Crystal	System	Method	Remark	Energy relative to AbA Bc stacking [meV per unit cell]	Interlayer spacing between the facing atomic planes [Å]
bilayer of boron phosphide on MoSSe (Se-Mo-S from the bottom) midway between AbA Bc and AbA Ca stacking	sites lettered from the bottom, anions in capitals, strained to a common lattice	optB86b-vdW	not checked against measurements; sensitive to the choice of valence shells	25.92	3.427